Simulation summary

Formula; Symmetry; Theory; Calculated smallest direct gap [eV]
monoclinic aluminium vanadate; Pc; hybrid DFT (HSE06); 1.98